When monoclinic BeThN2 (space group P2_1/c) is calculated with r2SCAN, the net spin moment is 0.0 μB per atom.
We ran r2SCAN+U on triclinic CuMn2AlO6 (space group P-1) (remark: the magnetic order is undecided) and found that its net spin moment is 0.0 μB per atom.
When tetragonal MgCdPtO4 (space group P4_122) is calculated with r2SCAN, the net spin moment is 0.0 μB per atom.
We ran r2SCAN on orthorhombic Hf3ZrSi2 (space group Fmm2) and found that its net spin moment is 0.0 μB per atom.
We ran r2SCAN+rVV10 on Mg2HgZnTe4 (space group I-42m) and found that its net spin moment is 0.0 μB per atom.
When tetragonal Ba2Ta7O9S (space group P4mm) is calculated with r2SCAN, the net spin moment is 0.0 μB per atom.
When cubic BaSr3Ti4O12 (space group Im-3m) is calculated with HSE06, the net spin moment is 0.0 μB per atom.
We ran r2SCAN+rVV10 on orthorhombic Hg2CdS3 (space group Cmc2_1) and found that its net spin moment is 0.0 μB per atom.